Simulation summary

W(110)/a-HfO2/W(110) MIM stack with an additional O areal density of 6.2 nm⁻², interface #2 by hybrid DFT (HSE06) (remark: one small model of the interface; this method failed its lab check on electron barriers) → hole barrier from the Fermi level to the oxide's VBM 4.22 eV
O interstitial in amorphous In-Ga-O (In:Ga = 2:1), where the defect of charge 0 is a peroxide species, first O coordinated to Ga at 1.88 Å and In at 2.39 Å, second to Ga at 1.90 Å and In at 2.23 Å, E_F at the bottom of the conduction band, with respect to 1/2 O2 by DD-PBE0 (remark: a learned potential made the glass; not checked against measurements, and a related check on crystals missed; one site in one model) → formation energy (charge 0) 0.86 eV, formation energy (charge -2) -1.34 eV
unsupported (-111) nanosheet comprising 6 cationic layers of m-Hf0.5Zr0.5O2 (P21/c), alternating Hf/Zr atomic layers, clean surfaces by PBEsol on r2SCAN+rVV10 geometries (remark: not checked against measurements) → surface energy (mean of both faces) 1.1 J/m², energy relative to the bulk monoclinic (P21/c) phase 257.5 meV per cation, magnitude of the difference between its faces' vacuum levels 0.01 eV
gas-phase reaction Ti(OMe)4 + HF → TiF(OMe)3 + MeOH by transition-state theory on PBE0-D3(BJ) (remark: not checked against measurements; the reactants first form a complex; the barrier from the reactants' complex may be much higher) → log10 of the rate per molecule in s⁻¹ under 100 Pa of the co-reactant (200 °C) 5.1, log10 of the rate per molecule in s⁻¹ under 100 Pa of the co-reactant (300 °C) 4.7, log10 of the rate per molecule in s⁻¹ under 100 Pa of the co-reactant (400 °C) 4.5
isolated neutral Ag–W atom pair, energy: CM frame, scattering: classical, potential: repulsive part, state: lowest found by scalar-relativistic ωB97M-V (remark: not checked against measurements) → momentum-transfer cross section (at 100 eV) 5.14 Å², momentum-transfer cross section (at 300 eV) 3.37 Å², momentum-transfer cross section (at 1000 eV) 1.99 Å², momentum-transfer cross section (at 3000 eV) 1.13 Å²
gas-phase dissociative ionization e⁻ + IrMe(CO)3 → Ir(CO)3⁺ + CH3 + 2 e⁻ by PBE0-D3(BJ)//ωB97X-D3(BJ) (remark: not checked against measurements) → thermochemical threshold energy at 0 K 10.50 eV
N_O defect in melt-quenched amorphous InGaZnO4 (quench rate: 270 K/ps), O site with Ga–O = 1.82 Å and In–O = 2.13, 2.18 Å before defect formation, E_F = E_CBM, chemical potentials from ½N2 and ½O2 by hybrid DFT (HSE06) (remark: a learned potential made the glass; not checked against measurements, and a related check on crystals missed; a single hole may be bound too weakly; one site in one model) → formation energy (charge 0) 4.51 eV
the reaction SiH3Cl* → SiH2Cl* + H* on Si-terminated IrSi(011) (axes b < a < c) by RPBE//rev-vdW-DF2 (remark: the reactant is unbound in this method, so this means little) → activation barrier from the adsorbed reactant 0.08 eV
bare MgO(100) slab, recoil ejection of O from the surface, 1.41 nm² slab at 0 K, outermost O launched along the outward normal, 5 bonds to substrate Mg by HSE06 on r2SCAN geometries (remark: not checked against measurements) → frozen-atom removal energy (to take neutral O far away with every atom frozen) 9.02 eV
the first transition state in the aqueous cleavage of the Si-C bond of Si(OH)3-CH2SiH3 (a cluster model of SiC or SiCO) by acid hydrolysis with H3O⁺, no further explicit waters, etchant at 1 mol/L, direct path with no adduct; at this point: H transfer by ωB97M-V/SMD//B3LYP-D4 → Si-C Wiberg bond order (bond to the leaving group) 0.59, intrinsic atomic orbital charge on the central Si 1.92 e, intrinsic atomic orbital charge on the leaving C -1.15 e
Co at the coincidence interface of Cu(111) with Ta-terminated trigonal Ta2N(0001), one solute atom per 0.72 nm², matched at 13:9 surface cells, rotated by 13.9°, Ta2N strained by -1.2% and -1.2% by RPBE (remark: the same calculation in r2SCAN missed its lab check; an idealized interface, with no sites tried inside the Ta2N; the conductor would break within itself first) → Rice-Wang change in the work of separation per solute atom (negative if embrittling) (solute on the Cu fracture surface) 0.38 eV
wurtzite AlN with 8.33% Ca and 8.33% Zr on the cation sublattice, (0001) film, -3% biaxial strain, one Al40Ca4Zr4N48 SQS by DFT (r2SCAN) (remark: not checked against measurements) → longitudinal sound speed along c at open circuit 10.11 km/s
bare Co(0001), surface Co atom (bonded to 9 Co, and to Mo of the adsorbate; 0.2 Å below the adsorbate-free surface's top heavy atom) beside the adsorbed product of the step MoF6 → MoF5* + F*, coverage 1.19 per nm² by r2SCAN ΔSCF on r2SCAN+rVV10 geometries (remark: its lab check passed, but had no case like this; its calibration, in a metal, may not carry over; the product may have lower forms; about the mean of a spin-split line) → core-level Co 2p3/2 binding energy (from the Fermi level, calibrated to one measured line) 778.33 eV
Al2O3 (amorphous, 7.2 surface F per nm²), O atom (bonded to H and C, and to Al of the surface) of intact adsorbed iPrOH, adsorbate coverage of 0.90 per nm² by r2SCAN+rVV10 (remark: one small patch, and a learned potential made the glass; the surface is metastable, as it has a lower form) → bond length O-H 0.97 Å, bond length O-C 1.49 Å, bond length O-Al (to the surface) 1.90 Å, height above the adsorbate-free surface's top heavy atom 0.1 Å
Ti-site co-substituted SrTiO3 perovskite (1 Ga + 1 Ta, 8-f.u. cell), lowest arrangement found, stress-free, space group R3 by DD-PBE0 on r2SCAN+rVV10 geometries (remark: not checked against measurements) → computed band gap 3.5 eV
wurtzite GaN with 4.17% Mg and 4.17% Zr on the cation sublattice, unstressed, disorder represented by a single Ga44Mg2Zr2N48 quasirandom cell by r2SCAN+rVV10 (remark: not checked against measurements) → lattice constant a 3.202 Å, lattice constant c 5.189 Å